| Crystal | Symmetry | Case | Method | Change in the relaxation volume on pairing [Å³] | Largest displacement of a host atom [Å] | Bader charge of F [e] | Shortest F-Mo distance (the lower of its 2 distinct values) [Å] | Shortest F-Mo distance (the higher of its 2 distinct values) [Å] | Displacement of F off the lattice site (the lower of its 2 distinct values) [Å] |
|---|---|---|---|---|---|---|---|---|---|
| Mo | Im-3m | pair of off-center substitutional F atoms on Mo sites, 108-site supercell, inequivalent F pair at 2.30 Å on lattice sites 3.15 Å apart, 2 shared neighbours of the host, 4 and 5 Mo neighbours | DFT (r2SCAN) | -0.6 | 0.11 | -0.78 | 2.14 | 2.23 | 1.13 |